Relaxed structures from a DFT study of a free-standing (001) film of 6 cation layers cut from monoclinic (P21/c) Hf0.5Zr0.5O2; Hf and Zr in alternate planes, 2×1 cell, bare, doped with 1 Mg for Hf and 1 O vacancy per 53 Å² cell

They can include metastable forms, forms that only their symmetry keeps from distorting, and reference structures, such as a clean host or a free molecule. Many lattices were held, and may come from another functional. Learned potentials proposed many of the starting structures, and made any amorphous part.

A film (11 Hf, 1 Mg, 47 O and 12 Zr atoms), relaxed in r2SCAN+rVV10:
71
Lattice="10.2174 0 0 0 5.2076 0 0 0 29.3" pbc="T T F"
O 9.234 1.454 7
O 6.897 4.322 7.038
O 4.032 4.397 7.091
O 1.103 4.068 7.225
Hf 8.048 0.341 8.049
Zr 5.498 3.382 7.988
Zr 0.124 2.664 8.131
Hf 2.571 4.839 8.334
O 6.706 1.738 8.605
O 1.655 1.466 8.674
O 8.966 3.968 9.145
O 3.899 3.577 9.465
O 3.853 0.927 9.605
O 9.111 1.336 9.673
O 6.359 4.067 9.774
O 1.281 3.821 9.883
Hf 2.63 2.29 10.516
Hf 7.599 2.49 10.465
Zr 4.825 4.96 10.925
Zr 9.975 4.987 10.856
O 6.374 1.158 11.336
O 1.268 1.06 11.388
O 8.392 3.901 11.798
O 3.262 3.845 11.948
O 3.69 1.284 12.196
O 8.79 1.313 12.192
O 5.737 4.118 12.645
O 0.563 4.154 12.653
Hf 7.277 0.235 13.113
Hf 2.151 0.19 13.152
Zr 4.39 2.813 13.547
Zr 9.522 2.788 13.509
O 0.898 1.551 13.996
O 5.994 1.551 13.976
O 2.823 3.923 14.539
O 7.959 3.922 14.452
O 3.265 1.275 14.81
O 8.366 1.269 14.791
O 0.111 3.567 15.35
O 5.235 3.626 15.329
Hf 6.838 2.388 15.739
Hf 1.725 2.353 15.8
Zr 9.095 4.975 16.141
Zr 3.965 4.987 16.184
O 0.488 0.972 16.614
O 5.549 1.068 16.62
O 2.411 3.88 17.144
O 7.507 3.892 17.08
O 7.927 1.342 17.412
O 2.829 1.316 17.468
O 4.799 4.207 17.999
O 9.906 4.163 17.956
Hf 1.35 0.109 18.42
Hf 6.365 0.293 18.395
Zr 8.595 2.849 18.738
Zr 3.52 2.842 18.895
O 10.167 1.437 19.217
O 5.039 1.46 19.395
O 7.163 4.065 19.649
O 1.863 3.751 19.693
O 2.409 1.176 20.145
O 7.515 1.427 20.1
O 9.524 3.608 20.592
O 4.383 3.685 20.649
Mg 4.082 0.361 20.922
Zr 0.744 2.196 20.856
Hf 6.045 2.656 21.142
Zr 8.32 5.061 21.297
O 9.888 0.981 21.985
O 5.313 1.216 22.12
O 7.197 3.85 22.3

A film (11 Hf, 1 Mg, 47 O and 12 Zr atoms), relaxed in r2SCAN+rVV10:
71
Lattice="10.2174 0 0 0 5.2076 0 0 0 29.3" pbc="T T F"
O 9.185 1.474 6.984
O 6.841 4.333 7.041
O 3.979 4.408 7.091
O 1.045 4.093 7.222
Hf 8.004 0.357 8.033
Zr 5.444 3.393 7.992
Zr 0.073 2.68 8.121
Hf 2.518 4.856 8.331
O 6.66 1.747 8.597
O 1.611 1.489 8.66
O 8.909 3.979 9.139
O 3.842 3.594 9.465
O 3.802 0.943 9.606
O 9.067 1.347 9.654
O 6.299 4.066 9.784
O 1.224 3.833 9.878
Hf 2.576 2.306 10.514
Hf 7.554 2.497 10.456
Zr 9.921 5.003 10.849
Zr 4.768 4.971 10.927
O 6.32 1.168 11.326
O 1.22 1.066 11.372
O 8.33 3.919 11.795
O 3.201 3.859 11.95
O 3.635 1.302 12.199
O 8.735 1.337 12.162
O 5.666 4.147 12.665
O 0.499 4.183 12.657
Hf 7.224 0.254 13.098
Hf 2.097 0.204 13.151
Zr 9.462 2.803 13.499
Zr 4.326 2.827 13.556
O 0.855 1.586 13.966
O 5.943 1.579 13.963
O 2.756 3.936 14.546
O 7.89 3.936 14.453
O 8.318 1.28 14.743
O 3.209 1.277 14.82
O 0.033 3.556 15.355
O 5.155 3.621 15.363
Hf 6.788 2.404 15.716
Hf 1.666 2.365 15.793
Zr 9.045 5.009 16.122
Zr 3.887 4.986 16.21
O 0.465 0.949 16.566
O 5.493 1.059 16.598
O 7.425 3.936 17.091
O 2.33 3.872 17.159
O 7.891 1.388 17.318
O 2.768 1.316 17.488
O 9.826 4.232 17.954
O 4.69 4.226 18.077
Hf 6.343 0.294 18.334
Hf 1.289 0.111 18.439
Zr 8.534 2.889 18.716
Zr 3.416 2.799 18.925
O 10.154 1.539 19.123
O 4.968 1.425 19.362
O 1.79 3.759 19.72
O 6.993 4.026 19.679
O 7.5 1.395 19.883
O 2.343 1.164 20.199
O 9.369 3.636 20.583
Mg 4.131 0.23 20.821
Zr 0.576 2.215 20.847
O 4.289 3.497 20.789
Hf 6.061 2.557 21.027
Zr 7.98 5.078 21.381
O 5.872 0.758 21.815
O 9.639 0.98 21.894
O 7.179 3.547 22.316

A film (11 Hf, 1 Mg, 47 O and 12 Zr atoms), relaxed in r2SCAN+rVV10:
71
Lattice="10.2174 0 0 0 5.2076 0 0 0 29.3" pbc="T T F"
O 9.176 1.445 7.008
O 6.842 4.312 7.046
O 3.98 4.397 7.104
O 1.055 4.05 7.227
Zr 5.442 3.376 7.997
Hf 7.99 0.334 8.057
Zr 0.069 2.654 8.137
Hf 2.513 4.826 8.345
O 6.642 1.726 8.62
O 1.593 1.448 8.687
O 8.913 3.963 9.145
O 3.843 3.56 9.474
O 3.79 0.911 9.629
O 9.049 1.331 9.682
O 6.304 4.06 9.785
O 1.228 3.806 9.883
Hf 2.569 2.277 10.534
Hf 7.534 2.474 10.476
Zr 4.764 4.94 10.94
Zr 9.92 4.973 10.856
O 1.209 1.047 11.402
O 6.306 1.152 11.365
O 8.343 3.878 11.801
O 3.215 3.82 11.958
O 3.627 1.257 12.228
O 8.73 1.283 12.201
O 0.527 4.116 12.624
O 5.692 4.085 12.651
Hf 7.215 0.219 13.128
Hf 2.09 0.162 13.17
Zr 9.475 2.772 13.496
Zr 4.347 2.79 13.565
O 0.844 1.523 14.007
O 5.92 1.501 14.03
O 7.917 3.9 14.446
O 2.795 3.905 14.547
O 8.302 1.256 14.801
O 3.208 1.259 14.863
O 0.109 3.612 15.27
O 5.203 3.616 15.338
Hf 6.781 2.349 15.793
Hf 1.671 2.361 15.803
Zr 9.023 4.931 16.105
Zr 3.951 4.971 16.215
O 0.362 1.031 16.61
O 5.509 1.051 16.714
O 2.393 3.866 17.147
O 7.491 3.865 17.066
O 7.904 1.258 17.443
O 2.725 1.351 17.542
O 9.968 3.989 17.834
O 4.835 4.115 17.979
Hf 1.19 0.131 18.349
Hf 6.42 0.151 18.433
Zr 8.759 2.687 18.803
Zr 3.45 2.915 18.906
O 10.081 1.177 19.387
O 4.928 1.336 19.439
O 7.228 3.851 19.61
O 2.364 4.442 19.726
O 7.45 1.245 20.143
O 2.458 1.809 20.456
O 9.708 3.503 20.502
O 4.651 3.775 20.64
Zr 3.869 0.419 20.919
Mg 0.591 2.009 21.074
Hf 6.226 2.637 21.16
Zr 8.586 4.965 21.278
O 5.098 1.3 22.147
O 9.836 0.814 22.211
O 7.309 3.777 22.292

A film (11 Hf, 1 Mg, 47 O and 12 Zr atoms), relaxed in r2SCAN+rVV10:
71
Lattice="10.2174 0 0 0 5.2076 0 0 0 29.3" pbc="T T F"
O 9.18 1.435 6.992
O 6.843 4.304 7.03
O 3.978 4.38 7.081
O 1.05 4.048 7.214
Hf 7.993 0.323 8.041
Zr 5.443 3.365 7.979
Zr 0.069 2.647 8.122
Hf 2.516 4.821 8.324
O 6.651 1.72 8.597
O 1.599 1.447 8.665
O 8.912 3.95 9.136
O 3.844 3.56 9.456
O 3.799 0.91 9.595
O 9.056 1.318 9.666
O 6.305 4.05 9.765
O 1.226 3.802 9.872
Hf 2.575 2.271 10.507
Hf 7.543 2.471 10.457
Zr 9.921 4.968 10.848
Zr 4.77 4.943 10.916
O 6.319 1.14 11.329
O 1.214 1.04 11.379
O 8.338 3.881 11.79
O 3.207 3.826 11.939
O 3.635 1.265 12.187
O 8.735 1.293 12.185
O 0.509 4.133 12.644
O 5.684 4.097 12.634
Hf 2.096 0.169 13.143
Hf 7.223 0.215 13.106
Zr 4.336 2.794 13.538
Zr 9.467 2.768 13.501
O 0.843 1.529 13.987
O 5.937 1.527 13.97
O 7.905 3.9 14.443
O 2.769 3.901 14.53
O 8.311 1.247 14.785
O 3.21 1.253 14.8
O 0.057 3.545 15.34
O 5.183 3.607 15.318
Hf 6.781 2.364 15.733
Hf 1.67 2.329 15.79
Zr 9.037 4.95 16.134
Zr 3.913 4.965 16.174
O 0.434 0.945 16.605
O 5.49 1.052 16.619
O 2.361 3.856 17.136
O 7.451 3.866 17.071
O 7.867 1.315 17.409
O 2.773 1.292 17.459
O 9.852 4.132 17.944
O 4.751 4.179 17.986
Hf 1.295 0.078 18.405
Hf 6.305 0.275 18.399
Zr 8.529 2.828 18.731
Zr 3.476 2.817 18.883
O 10.103 1.402 19.204
O 4.973 1.431 19.397
O 7.128 4.062 19.641
O 1.805 3.714 19.684
O 2.346 1.15 20.131
O 7.46 1.417 20.107
O 9.485 3.581 20.576
O 4.324 3.691 20.632
Hf 0.698 2.181 20.801
Mg 4.009 0.361 20.917
Zr 5.987 2.671 21.193
Zr 8.322 5.065 21.271
O 9.874 0.981 21.971
O 5.194 1.252 22.14
O 7.166 3.913 22.308

A film (11 Hf, 1 Mg, 47 O and 12 Zr atoms), relaxed in r2SCAN+rVV10:
71
Lattice="10.2174 0 0 0 5.2076 0 0 0 29.2" pbc="T T F"
O 8.978 1.412 7.033
O 6.673 4.304 7.012
O 3.801 4.399 7.08
O 0.889 3.992 7.22
Zr 5.265 3.373 7.957
Hf 7.78 0.311 8.084
Zr 10.09 2.628 8.147
Hf 2.331 4.799 8.332
O 6.443 1.728 8.629
O 1.371 1.398 8.723
O 8.746 3.956 9.146
O 3.673 3.532 9.445
O 3.604 0.892 9.595
O 8.841 1.324 9.709
O 6.148 4.101 9.721
O 1.061 3.795 9.881
Hf 2.393 2.256 10.519
Hf 7.332 2.484 10.48
Zr 4.594 4.932 10.905
Zr 9.754 4.964 10.86
O 1.023 1.059 11.447
O 6.117 1.156 11.381
O 8.195 3.865 11.791
O 3.068 3.802 11.921
O 3.457 1.223 12.19
O 8.555 1.262 12.225
O 5.59 3.994 12.535
O 0.38 4.068 12.614
Hf 7.053 0.179 13.123
Hf 1.921 0.137 13.163
Zr 9.308 2.75 13.517
Zr 4.227 2.753 13.497
O 0.612 1.409 14.111
O 5.714 1.384 14.082
O 7.802 3.925 14.441
O 2.679 3.828 14.469
O 3.028 1.214 14.801
O 8.121 1.285 14.8
O 5.14 3.67 15.177
O 10.207 3.63 15.278
Hf 1.542 2.346 15.802
Hf 6.567 2.299 15.807
Zr 3.767 4.907 16.132
Zr 8.95 4.996 16.1
O 5.172 1.18 16.844
O 0.06 1.333 16.818
O 2.131 3.98 16.941
O 7.558 3.663 17.071
O 7.701 1.086 17.34
O 2.642 1.243 17.48
O 4.767 3.825 17.694
O 9.856 4.24 17.961
Mg 6.287 5.031 17.966
Zr 9.021 2.399 18.243
Hf 1.425 5.09 18.621
Zr 4.132 2.222 18.671
O 0.324 1.528 19.409
O 2.704 3.646 19.438
O 5.461 0.717 19.523
O 8.109 2.096 20.017
O 2.771 1.049 20.149
O 5.196 3.182 20.402
O 0.419 4.263 20.462
Zr 9.407 0.591 21.033
Hf 1.572 2.642 20.99
Hf 6.326 1.589 21.087
Zr 3.966 4.723 21.05
O 7.647 0.208 21.756
O 2.788 3.624 22.15
O 4.935 0.76 22.188
O 0.289 1.674 22.164

A film (11 Hf, 1 Mg, 47 O and 12 Zr atoms), relaxed in r2SCAN+rVV10:
71
Lattice="10.2174 0 0 0 5.2076 0 0 0 29.2" pbc="T T F"
O 9.234 1.491 6.991
O 6.904 4.374 6.999
O 4.031 4.447 7.064
O 1.112 4.099 7.205
Zr 5.504 3.437 7.95
Hf 8.04 0.384 8.038
Zr 0.12 2.707 8.115
Hf 2.573 4.883 8.313
O 6.706 1.797 8.578
O 1.639 1.499 8.674
O 8.976 4.017 9.123
O 3.908 3.625 9.445
O 3.857 0.979 9.562
O 9.105 1.386 9.665
O 6.374 4.142 9.719
O 1.291 3.871 9.868
Hf 7.596 2.554 10.437
Hf 2.636 2.334 10.489
Zr 9.989 5.041 10.84
Zr 4.831 5.013 10.89
O 6.386 1.204 11.297
O 1.274 1.119 11.388
O 8.414 3.95 11.767
O 3.267 3.896 11.939
O 3.704 1.323 12.148
O 8.8 1.362 12.189
O 5.772 4.135 12.562
O 0.574 4.206 12.647
Hf 2.165 0.246 13.137
Hf 7.283 0.272 13.075
Zr 9.535 2.837 13.495
Zr 4.406 2.855 13.505
O 6.004 1.585 13.923
O 0.898 1.595 13.996
O 7.982 3.977 14.416
O 2.819 3.966 14.556
O 3.282 1.327 14.75
O 8.361 1.316 14.793
O 5.275 3.684 15.213
O 0.127 3.634 15.358
Hf 6.813 2.41 15.713
Hf 1.762 2.423 15.766
Zr 9.062 5.01 16.106
Zr 3.984 5.005 16.179
O 0.433 1.078 16.591
O 5.576 1.081 16.562
O 7.585 3.854 17.036
O 2.386 3.893 17.235
O 2.834 1.332 17.366
O 7.942 1.294 17.459
O 4.921 4.142 17.774
O 9.89 4.239 18.033
Zr 1.308 0.236 18.261
Hf 6.376 0.16 18.36
Mg 3.863 2.691 18.435
Zr 8.65 2.793 18.725
O 5.081 1.392 19.199
O 0.1 1.651 19.198
O 7.088 3.814 19.615
O 7.386 1.116 20.245
O 2.005 0.508 20.313
O 4.208 3.504 20.354
O 9.399 3.382 20.728
Hf 5.726 2.209 20.966
Hf 0.544 1.947 21.171
Zr 8.056 4.7 21.381
Zr 3.228 4.685 21.49
O 4.644 0.88 21.986
O 1.896 3.21 21.988
O 9.583 0.709 22.105
O 6.715 3.514 22.209

A film (11 Hf, 1 Mg, 47 O and 12 Zr atoms), relaxed in r2SCAN+rVV10:
71
Lattice="10.2174 0 0 0 5.2076 0 0 0 29.3" pbc="T T F"
O 9.166 1.532 7.011
O 6.846 4.43 7
O 3.983 4.535 7.082
O 1.087 4.1 7.207
Zr 5.444 3.501 7.955
Hf 7.959 0.439 8.062
Zr 0.051 2.749 8.13
Hf 2.511 4.922 8.332
O 6.63 1.861 8.605
O 1.523 1.505 8.751
O 8.927 4.081 9.113
O 3.842 3.655 9.449
O 3.768 1.019 9.598
O 9.021 1.447 9.688
O 6.318 4.227 9.715
O 1.236 3.925 9.874
Hf 2.558 2.379 10.525
Hf 7.524 2.618 10.463
Zr 9.945 5.1 10.834
Zr 4.769 5.059 10.904
O 6.288 1.29 11.331
O 1.179 1.213 11.491
O 8.368 4.043 11.74
O 3.229 3.934 11.933
O 3.619 1.349 12.187
O 8.719 1.46 12.207
O 0.565 4.178 12.585
O 5.744 4.154 12.559
Hf 7.239 0.335 13.083
Hf 2.083 0.254 13.178
Zr 4.377 2.874 13.493
Zr 9.485 2.915 13.523
O 5.909 1.552 14.011
O 0.707 1.448 14.205
O 8.058 4.145 14.362
O 2.82 3.947 14.501
O 3.199 1.315 14.778
O 8.289 1.486 14.821
O 5.271 3.714 15.216
O 0.239 3.842 15.277
Hf 1.689 2.419 15.823
Hf 6.705 2.384 15.792
Zr 9.211 0.023 16.075
Zr 3.944 4.996 16.136
O 5.479 1.048 16.677
O 7.734 3.893 16.882
O 0.127 1.704 16.971
O 2.566 3.756 17.11
O 2.742 1.17 17.369
O 7.825 1.282 17.432
O 4.972 3.948 17.847
O 10.007 4.506 17.916
Zr 9.006 2.81 18.266
Hf 6.493 0.006 18.397
Mg 1.621 5.02 18.44
Zr 3.689 2.556 18.647
O 5.154 1.247 19.286
O 7.421 3.616 19.398
O 2.204 3.519 19.692
O 2.393 0.915 20.106
O 9.774 3.007 20.204
O 7.432 0.779 20.26
O 4.667 3.429 20.526
Hf 5.996 2.004 21.085
Hf 1.124 2.14 21.081
Zr 8.512 4.456 21.062
Zr 3.324 4.635 21.3
O 10.128 0.538 21.526
O 4.722 0.771 21.993
O 7.307 3.268 22.07
O 2.151 3.331 22.3

A film (11 Hf, 1 Mg, 47 O and 12 Zr atoms), relaxed in r2SCAN+rVV10:
71
Lattice="10.2174 0 0 0 5.2076 0 0 0 29.4" pbc="T T F"
O 9.176 1.461 7.023
O 6.849 4.333 7.05
O 3.984 4.406 7.096
O 1.055 4.07 7.232
Zr 5.449 3.393 7.998
Hf 7.991 0.349 8.074
Zr 0.073 2.673 8.145
Hf 2.521 4.845 8.339
O 6.649 1.748 8.635
O 1.606 1.471 8.679
O 8.921 3.98 9.159
O 3.855 3.584 9.47
O 3.806 0.933 9.612
O 9.054 1.35 9.698
O 6.317 4.092 9.781
O 1.235 3.825 9.888
Hf 2.586 2.299 10.523
Hf 7.541 2.5 10.488
Zr 4.777 4.969 10.935
Zr 9.931 4.995 10.866
O 1.229 1.06 11.385
O 6.308 1.184 11.382
O 8.347 3.91 11.812
O 3.226 3.852 11.949
O 3.645 1.291 12.206
O 8.731 1.322 12.215
O 5.713 4.091 12.638
O 0.519 4.161 12.655
Hf 7.225 0.238 13.141
Hf 2.109 0.192 13.153
Zr 9.453 2.812 13.518
Zr 4.37 2.812 13.558
O 0.853 1.573 13.972
O 5.9 1.471 14.078
O 2.812 3.925 14.52
O 7.922 3.948 14.462
O 3.219 1.281 14.818
O 8.308 1.289 14.815
O 0.083 3.604 15.337
O 5.232 3.65 15.336
Hf 1.678 2.391 15.735
Hf 6.768 2.313 15.843
Zr 9.025 4.986 16.148
Zr 3.995 5.021 16.193
O 0.445 1.008 16.578
O 5.447 1.156 16.843
O 7.534 3.793 17.078
O 2.366 3.909 17.093
O 2.772 1.343 17.473
O 7.95 1.267 17.458
O 4.762 4.139 17.969
O 9.861 4.219 17.992
Mg 6.49 5.149 18.17
Hf 1.185 0.267 18.386
Zr 3.406 2.909 18.678
Zr 8.58 2.794 18.759
O 0.05 1.659 19.269
O 2.045 4.033 19.648
O 7.156 4.01 19.734
O 2.437 1.354 20.183
O 7.489 1.474 20.265
O 4.473 3.528 20.472
O 9.611 3.764 20.615
Hf 0.871 2.511 21.099
Hf 6.155 2.693 21.178
Zr 3.328 5.002 21.247
Zr 8.384 5.117 21.324
O 4.933 1.056 21.648
O 9.903 1.158 21.966
O 2.088 3.769 22.205
O 7.181 3.879 22.377

A film (11 Hf, 1 Mg, 47 O and 12 Zr atoms), relaxed in r2SCAN+rVV10:
71
Lattice="10.2174 0 0 0 5.2076 0 0 0 29.3" pbc="T T F"
O 9.068 1.425 7.017
O 6.748 4.302 7.029
O 3.882 4.381 7.093
O 0.967 4.014 7.217
Zr 5.347 3.368 7.981
Hf 7.876 0.318 8.067
Zr 10.18 2.637 8.137
Hf 2.414 4.805 8.338
O 6.531 1.718 8.628
O 1.471 1.415 8.707
O 8.826 3.959 9.135
O 3.751 3.54 9.468
O 3.689 0.892 9.609
O 8.933 1.327 9.694
O 6.218 4.074 9.756
O 1.141 3.799 9.875
Hf 2.474 2.258 10.524
Hf 7.417 2.467 10.483
Zr 9.83 4.963 10.846
Zr 4.669 4.928 10.93
O 1.098 1.06 11.427
O 6.2 1.14 11.382
O 8.266 3.866 11.782
O 3.129 3.806 11.958
O 3.534 1.239 12.198
O 8.622 1.264 12.214
O 5.637 4.009 12.589
O 0.453 4.08 12.594
Hf 7.122 0.175 13.128
Hf 1.996 0.152 13.161
Zr 9.391 2.755 13.484
Zr 4.263 2.772 13.553
O 5.772 1.379 14.083
O 0.71 1.456 14.062
O 7.841 3.861 14.414
O 2.735 3.916 14.546
O 8.202 1.21 14.816
O 3.109 1.29 14.79
O 0.067 3.652 15.217
O 5.181 3.646 15.276
Hf 6.687 2.286 15.787
Hf 1.566 2.356 15.788
Zr 8.943 4.891 16.124
Zr 3.906 5.014 16.169
O 0.203 1.102 16.738
O 5.245 1.35 16.905
O 7.633 3.591 16.996
O 2.431 3.807 17.164
O 2.641 1.225 17.331
O 7.717 1.066 17.487
O 10.017 3.904 17.779
O 4.872 4.235 17.864
Mg 3.955 2.539 18.023
Hf 1.234 0.055 18.254
Zr 8.716 2.596 18.622
Zr 6.122 0.269 18.735
O 10.002 1.083 19.369
O 7.49 4.033 19.505
O 4.888 1.806 19.6
O 2.177 0.484 20.016
O 7.514 1.463 20.207
O 10.005 3.535 20.397
O 5.146 4.552 20.585
Hf 0.903 1.943 20.98
Zr 8.755 5.065 21.044
Hf 6.333 2.991 21.107
Zr 3.958 0.938 21.208
O 2.626 2.351 21.788
O 10.011 0.911 22.153
O 7.619 3.996 22.192
O 5.339 1.799 22.283

A film (11 Hf, 1 Mg, 47 O and 12 Zr atoms), relaxed in r2SCAN+rVV10:
71
Lattice="10.2174 0 0 0 5.2076 0 0 0 29.3" pbc="T T F"
O 9.045 1.421 7.02
O 6.733 4.304 7.02
O 3.864 4.393 7.079
O 0.945 4.011 7.213
Zr 5.327 3.371 7.967
Hf 7.852 0.317 8.072
Zr 10.157 2.636 8.137
Hf 2.395 4.808 8.326
O 6.515 1.726 8.623
O 1.447 1.415 8.703
O 8.803 3.954 9.147
O 3.733 3.543 9.447
O 3.669 0.901 9.594
O 8.915 1.323 9.695
O 6.205 4.087 9.738
O 1.12 3.802 9.872
Hf 2.453 2.263 10.512
Hf 7.41 2.482 10.477
Zr 4.658 4.94 10.906
Zr 9.812 4.965 10.855
O 1.083 1.058 11.428
O 6.185 1.158 11.364
O 8.243 3.879 11.801
O 3.12 3.814 11.92
O 3.514 1.24 12.189
O 8.614 1.285 12.209
O 5.624 4.039 12.569
O 0.437 4.065 12.604
Hf 1.979 0.137 13.149
Hf 7.113 0.202 13.123
Zr 4.265 2.772 13.506
Zr 9.36 2.765 13.519
O 5.806 1.458 14.038
O 0.646 1.387 14.095
O 2.696 3.852 14.476
O 7.848 3.931 14.465
O 3.089 1.208 14.8
O 8.197 1.3 14.793
O 5.16 3.664 15.202
O 0.053 3.639 15.289
Hf 1.573 2.296 15.786
Hf 6.663 2.361 15.775
Zr 3.812 4.895 16.142
Zr 9.015 5.025 16.141
O 5.307 1.103 16.719
O 0.133 1.349 16.902
O 2.505 3.593 17.026
O 7.528 3.826 17.109
O 7.739 1.245 17.328
O 2.607 1.067 17.483
O 4.907 3.902 17.771
O 9.95 4.251 17.869
Mg 9.064 2.544 18.006
Hf 6.343 0.063 18.237
Zr 3.6 2.602 18.632
Zr 1.002 0.267 18.729
O 4.888 1.079 19.357
O 2.372 4.039 19.514
O 9.991 1.81 19.592
O 7.278 0.475 20.006
O 2.4 1.467 20.208
O 4.875 3.525 20.395
O 0.031 4.553 20.584
Hf 6.003 1.936 20.971
Zr 3.634 5.063 21.045
Hf 1.215 2.993 21.109
Zr 9.058 0.939 21.197
O 7.724 2.349 21.777
O 4.899 0.905 22.148
O 2.5 3.998 22.198
O 0.218 1.798 22.28

A film (11 Hf, 1 Mg, 47 O and 12 Zr atoms), relaxed in r2SCAN+rVV10:
71
Lattice="10.2174 0 0 0 5.2076 0 0 0 29.2" pbc="T T F"
O 6.741 4.532 7.021
O 8.952 1.714 7.147
O 3.857 4.73 7.194
O 1.102 3.889 7.326
Zr 5.312 3.621 7.946
Hf 7.733 0.589 8.164
Zr 10.044 2.841 8.346
Hf 2.347 4.925 8.458
O 6.325 1.943 8.767
O 8.955 4.443 9.074
O 1.068 1.338 9.219
O 3.655 3.618 9.48
O 3.537 1.014 9.664
O 6.178 4.358 9.682
O 8.705 1.72 9.8
O 1.135 3.998 10.049
Hf 2.393 2.386 10.684
Hf 7.113 2.669 10.672
Zr 9.916 0.227 10.823
Zr 4.571 5.031 10.936
O 6.056 1.153 11.463
O 8.408 4.073 11.653
O 0.764 1.858 11.878
O 3.255 3.782 12.017
O 3.424 1.206 12.194
O 8.412 1.485 12.206
O 5.837 3.787 12.336
O 0.423 4.623 12.679
Hf 7.204 0.105 13.071
Zr 9.623 2.931 13.096
Mg 2.259 5.099 13.24
Zr 4.369 2.617 13.457
O 5.847 1.253 14.047
O 7.998 3.736 14.305
O 2.915 3.695 14.554
O 8.34 1.024 14.741
O 3.089 1.122 14.781
O 0.196 3.21 15.045
O 5.364 3.545 15.159
Hf 6.916 2.218 15.646
Hf 1.856 2.334 15.84
Zr 9.18 4.753 15.937
Zr 4.095 4.874 16.045
O 0.626 0.738 16.327
O 5.616 0.969 16.604
O 7.65 3.704 16.96
O 2.569 3.782 17.087
O 8.056 1.139 17.372
O 2.886 1.223 17.466
O 10.073 3.965 17.751
O 4.939 4.061 17.866
Hf 1.361 0.051 18.299
Hf 6.498 0.111 18.339
Zr 8.763 2.671 18.644
Zr 3.694 2.705 18.745
O 0.182 1.457 19.105
O 5.275 1.459 19.223
O 7.309 3.842 19.56
O 2.195 3.874 19.61
O 7.625 1.176 20.123
O 2.526 1.206 20.2
O 9.73 3.583 20.42
O 4.609 3.573 20.54
Hf 0.966 2.319 21.015
Hf 6.075 2.291 21.056
Zr 8.477 4.849 21.254
Zr 3.346 4.872 21.322
O 4.911 0.934 21.932
O 10.002 0.946 21.853
O 2.092 3.575 22.179
O 7.262 3.553 22.154

A film (11 Hf, 1 Mg, 47 O and 12 Zr atoms), relaxed in r2SCAN+rVV10:
71
Lattice="10.2174 0 0 0 5.2076 0 0 0 29.2" pbc="T T F"
O 9.181 1.514 6.981
O 6.86 4.379 7.019
O 4.001 4.45 7.066
O 1.068 4.116 7.19
Hf 8.001 0.402 8.035
Zr 5.463 3.442 7.972
Zr 0.088 2.719 8.103
Hf 2.534 4.887 8.304
O 1.625 1.517 8.631
O 6.652 1.789 8.619
O 8.931 4.027 9.114
O 3.869 3.62 9.434
O 3.818 0.962 9.588
O 9.062 1.394 9.656
O 1.245 3.863 9.843
O 6.33 4.143 9.763
Hf 2.601 2.34 10.484
Hf 7.548 2.534 10.47
Zr 9.922 5.025 10.816
Zr 4.787 5.002 10.918
O 1.232 1.095 11.333
O 6.274 1.274 11.412
O 8.356 3.951 11.771
O 3.251 3.876 11.907
O 3.647 1.313 12.168
O 8.718 1.373 12.154
O 5.735 4.124 12.637
O 0.535 4.18 12.586
Hf 2.098 0.214 13.063
Hf 7.218 0.333 13.159
Zr 4.45 2.789 13.532
Zr 9.448 2.846 13.468
O 0.856 1.6 13.917
O 5.867 1.422 14.206
O 2.793 3.905 14.446
O 7.958 4.049 14.411
O 8.386 1.379 14.748
O 3.192 1.264 14.755
O 0.091 3.663 15.293
O 5.18 3.653 15.326
Mg 6.935 2.661 15.552
Hf 1.639 2.394 15.677
Zr 3.837 4.935 15.996
Zr 9 5.068 16.066
O 0.445 1.052 16.583
O 2.413 3.876 17.024
O 7.535 3.929 17.084
O 2.879 1.338 17.373
O 7.792 1.292 17.422
O 4.803 4.434 17.839
O 9.931 4.212 17.926
Hf 1.315 0.226 18.341
Hf 6.533 0.093 18.48
Zr 8.71 2.789 18.628
Zr 3.64 2.856 18.639
O 5.31 1.694 18.98
O 0.067 1.568 19.186
O 2.127 3.945 19.579
O 7.242 3.832 19.674
O 2.436 1.266 20.1
O 7.511 1.139 20.21
O 9.631 3.626 20.536
O 4.543 3.661 20.459
Hf 0.88 2.36 21.031
Hf 6.007 2.378 21.003
Zr 3.246 4.919 21.254
Zr 8.407 4.882 21.381
O 4.801 1.003 21.795
O 9.957 0.981 21.921
O 2.046 3.613 22.161
O 7.138 3.574 22.219

A film (11 Hf, 1 Mg, 47 O and 12 Zr atoms), relaxed in r2SCAN+rVV10:
71
Lattice="10.2174 0 0 0 5.2076 0 0 0 29.3" pbc="T T F"
O 0.497 3.275 7.008
O 8.401 0.912 7.128
O 3.349 3.171 7.176
O 6.16 3.895 7.361
Hf 1.874 4.17 8.048
Zr 9.68 2.021 8.085
Zr 4.827 2.916 8.436
Hf 7.326 5.051 8.374
O 0.803 0.588 8.677
O 6.043 1.272 9.03
O 8.558 3.519 9.122
O 3.45 4.192 9.541
O 3.605 1.652 9.744
O 0.978 3.357 9.719
O 8.674 0.995 9.791
O 6.059 3.844 10.13
Hf 7.581 2.512 10.701
Zr 10.178 5.028 10.653
Zr 4.698 0.274 10.751
Hf 2.557 2.782 11.035
O 1.342 1.058 11.378
O 6.421 1.014 11.584
O 8.533 4.053 11.831
O 3.773 4.147 12.097
O 3.684 1.53 12.313
O 8.855 1.543 12.255
O 0.989 3.911 12.34
Zr 2.337 0.248 13.263
Hf 7.512 0.459 13.274
Zr 9.724 2.956 13.519
Mg 4.435 2.744 13.792
O 0.985 1.595 14.019
O 6.159 1.695 14.014
O 8.142 4.086 14.45
O 2.921 3.965 14.587
O 3.359 1.328 14.905
O 8.54 1.464 14.856
O 5.467 3.879 15.176
O 0.313 3.788 15.269
Hf 1.889 2.5 15.818
Hf 6.916 2.548 15.762
Zr 4.148 5.054 16.154
Zr 9.255 5.125 16.196
O 5.702 1.199 16.645
O 0.6 1.171 16.668
O 7.705 4.009 17.088
O 2.59 3.976 17.153
O 2.972 1.43 17.532
O 8.092 1.433 17.502
O 5.01 4.273 17.95
O 10.098 4.298 17.967
Hf 6.55 0.355 18.438
Hf 1.45 0.346 18.471
Zr 3.72 2.936 18.808
Zr 8.829 2.934 18.791
O 0.21 1.706 19.3
O 5.313 1.693 19.299
O 2.244 4.087 19.716
O 7.358 4.096 19.679
O 7.663 1.421 20.243
O 2.55 1.411 20.269
O 4.656 3.81 20.609
O 9.763 3.81 20.606
Hf 6.108 2.529 21.148
Hf 0.997 2.535 21.157
Zr 3.396 5.086 21.414
Zr 8.502 5.093 21.392
O 4.94 1.171 22.017
O 10.038 1.173 22.013
O 2.163 3.791 22.292
O 7.27 3.795 22.268
